Formula; Case; Method; Remark; lg of the substrate-to-substrate uptake rate ratio, Ru(0001) divided by TiO2, T = 150 °C; lg of the substrate-to-substrate uptake rate ratio, Ru(0001) divided by TiO2, T = 250 °C; lg of the substrate-to-substrate uptake rate ratio, Ru(0001) divided by TiO2, T = 350 °C
bare ruthenium(0001) versus amorphous TiO2, OH coverage 4.1 nm⁻²; "initial uptake of tricarbonyl(trimethylenemethane)ruthenium after the inhibitor trimethoxy(propyl)silane (100 Pa; a full layer wherever it stays), P_prec = 10 Pa"; transition-state theory on optB88-vdW//r²SCAN+rVV10 (no better than guessing on published processes); "r2SCAN+rVV10 missed its lab check on sticking probabilities; first steps on ideal surfaces, not a film's selectivity; one patch of a glass that a learned potential made; this approach missed its lab check on selectivity; uptake on Ru(0001) may be too high; uptake on TiO2 may be too high"; 6.6; 5.3; 4.4